Computed values

* Au$_{6}$Ba$_{2}$Si$_{3}$ (space group P$\bar{6}$2m): r2SCAN reflectance (λ = 450 nm) 42 %, reflectance (λ = 550 nm) 46 %, reflectance (λ = 633 nm) 53 %, reflectance (λ = 650 nm) 53 %
* DyRu2SiC (space group Cmcm): r2SCAN reflectance (λ = 450 nm) 45 %, reflectance (λ = 550 nm) 49 %, reflectance (λ = 633 nm) 49 %, reflectance (λ = 650 nm) 49 %
* HfIr6Al5 (space group Immm): r2SCAN reflectance (λ = 450 nm) 41 %, reflectance (λ = 550 nm) 46 %, reflectance (λ = 633 nm) 51 %, reflectance (λ = 650 nm) 52 %
* Ag$_{5}$CuLa$_{6}$ (space group Cmmm): r2SCAN reflectance (λ = 450 nm) 47 %, reflectance (λ = 550 nm) 52 %, reflectance (λ = 633 nm) 52 %, reflectance (λ = 650 nm) 53 %
* β-diantimony tritelluride: r2SCAN+rVV10 reflectance (λ = 450 nm) 82 %, reflectance (λ = 550 nm) 80 %, reflectance (λ = 633 nm) 78 %, reflectance (λ = 650 nm) 78 %
* Sr3Mg2Au3Sn (space group Amm2): r2SCAN reflectance (λ = 450 nm) 52 %, reflectance (λ = 550 nm) 57 %, reflectance (λ = 633 nm) 60 %, reflectance (λ = 650 nm) 60 %
* RhGeSb (space group P2$_{1}$/c): r2SCAN reflectance (λ = 450 nm) 51 %, reflectance (λ = 550 nm) 47 %, reflectance (λ = 633 nm) 42 %, reflectance (λ = 650 nm) 42 %
* Rh$_{6}$La$_{2}$P (space group Fm$\bar{3}$m): r2SCAN reflectance (λ = 450 nm) 43 %, reflectance (λ = 550 nm) 45 %, reflectance (λ = 633 nm) 54 %, reflectance (λ = 650 nm) 54 %
* Y2MgIr3Ge4 (space group P-4m2): r2SCAN reflectance (λ = 450 nm) 39 %, reflectance (λ = 550 nm) 43 %, reflectance (λ = 633 nm) 53 %, reflectance (λ = 650 nm) 54 %
* AgTe$_{5}$ (space group Cm): r2SCAN+rVV10 reflectance (λ = 450 nm) 55 %, reflectance (λ = 550 nm) 52 %, reflectance (λ = 633 nm) 50 %, reflectance (λ = 650 nm) 49 %
* Ti$_{5}$ScC$_{6}$ (space group C2/m): r2SCAN reflectance (λ = 450 nm) 41 %, reflectance (λ = 550 nm) 43 %, reflectance (λ = 633 nm) 48 %, reflectance (λ = 650 nm) 49 %
* Zr2Zn3Al (space group Fmmm): r2SCAN reflectance (λ = 450 nm) 41 %, reflectance (λ = 550 nm) 47 %, reflectance (λ = 633 nm) 49 %, reflectance (λ = 650 nm) 49 %
* antiperovskite SnFe$_{3}$N: r2SCAN reflectance (λ = 450 nm) 57 %, reflectance (λ = 550 nm) 53 %, reflectance (λ = 633 nm) 51 %, reflectance (λ = 650 nm) 54 %
* Rh$_{5}$Fe$_{4}$Cr (space group P4/mmm): r2SCAN reflectance (λ = 450 nm) 60 %, reflectance (λ = 550 nm) 60 %, reflectance (λ = 633 nm) 60 %, reflectance (λ = 650 nm) 60 %
* GaMn$_{3}$ (space group P4mm): r2SCAN reflectance (λ = 450 nm) 52 %, reflectance (λ = 550 nm) 57 %, reflectance (λ = 633 nm) 56 %, reflectance (λ = 650 nm) 56 %
* PtPdLaCa (space group F$\bar{4}$3m): r2SCAN reflectance (λ = 450 nm) 40 %, reflectance (λ = 550 nm) 52 %, reflectance (λ = 633 nm) 47 %, reflectance (λ = 650 nm) 47 %
* AgZr$_{6}$As$_{2}$ (space group P$\bar{6}$2m): r2SCAN reflectance (λ = 450 nm) 48 %, reflectance (λ = 550 nm) 55 %, reflectance (λ = 633 nm) 57 %, reflectance (λ = 650 nm) 56 %
* NdPdAs (space group P63/mmc): r2SCAN reflectance (λ = 450 nm) 36 %, reflectance (λ = 550 nm) 48 %, reflectance (λ = 633 nm) 51 %, reflectance (λ = 650 nm) 50 %
* Ga$_{3}$NiBa$_{4}$ (space group Pmm2): r2SCAN reflectance (λ = 450 nm) 48 %, reflectance (λ = 550 nm) 47 %, reflectance (λ = 633 nm) 46 %, reflectance (λ = 650 nm) 46 %
* AlHf$_{4}$Si$_{4}$ (space group C2/m): r2SCAN reflectance (λ = 450 nm) 47 %, reflectance (λ = 550 nm) 49 %, reflectance (λ = 633 nm) 52 %, reflectance (λ = 650 nm) 53 %
* NiLa$_{2}$B$_{10}$ (space group Pbam): r2SCAN reflectance (λ = 450 nm) 32 %, reflectance (λ = 550 nm) 39 %, reflectance (λ = 633 nm) 43 %, reflectance (λ = 650 nm) 44 %
* PtRh$_{6}$W (space group C2/m): r2SCAN reflectance (λ = 450 nm) 70 %, reflectance (λ = 550 nm) 73 %, reflectance (λ = 633 nm) 75 %, reflectance (λ = 650 nm) 75 %
* Ag$_{2}$S (disilver sulfide) (space group P2$_{1}$2$_{1}$2$_{1}$): r2SCAN reflectance (λ = 450 nm) 38 %, reflectance (λ = 550 nm) 36 %, reflectance (λ = 633 nm) 33 %, reflectance (λ = 650 nm) 33 %
* Sn$_{3}$NiMg (space group C2/m): r2SCAN reflectance (λ = 450 nm) 60 %, reflectance (λ = 550 nm) 64 %, reflectance (λ = 633 nm) 69 %, reflectance (λ = 650 nm) 69 %